Calculated properties

tetragonal CuS in P42/mmc, +0.5% [110] uniaxial strain by PBE => mean transverse strain -0.225 %
hexagonal MoTaS2Te2 in P-6m2, +0.8% [0001] uniaxial strain by rev-vdW-DF2 => mean transverse strain -0.052 %